First-principles data

HSE06 on r²SCAN+rVV10 geometries predicts that an isolated slab with 8 metal-atom layers built from bulk ferroelectric Pca21 Hf0.5Zr0.5O2 in the (110) orientation ([001] polar axis, layer-by-layer Hf/Zr ordering, peroxide-type O adsorption on both faces (1 added O per face per 37 Å²)) (remark: not checked against measurements) has a surface energy (mean of both faces, relative to the crystal and free O2 at 0 K) of 1.64 J/m2, an energy relative to the bulk monoclinic (P21/c) phase and free O2 at 0 K of 538.5 meV per cation, an energy of the crystal that it was cut from relative to the bulk monoclinic (P21/c) phase of 67.1 meV per cation, an energy change from the bare film (per O added as a peroxide, taking up O2, negative if favorable) of 0.119 eV, a magnitude of the difference between its faces' vacuum levels of 0.02 eV and a change in ionisation energy from the bare film (from the bulk band edge, mean of both faces) of 1.32 eV.